Simulation summary

[r²SCAN] Cu/Cu via interface, fcc (111) on both sides, with 3 S atoms/nm² at the interface, listed from the bottom up, close-packed rows parallel, the two leads twinned (remark: an idealized interface): net Bader charge per area of the S = -2.3 e/nm²
[r²SCAN] W-W contact between bcc (110) faces with interfacial S at 7 at/nm², listed from the bottom up, close-packed rows parallel (remark: an idealized interface): net Bader charge per area of the S = -6.8 e/nm²
[r²SCAN] Ru(0001)/S/Ru(0001) sandwich (hcp Ru, 7 S atoms per nm²), listed from the bottom up, close-packed rows parallel (remark: an idealized interface; a lower structure may exist): net Bader charge per area of the S = -3.8 e/nm²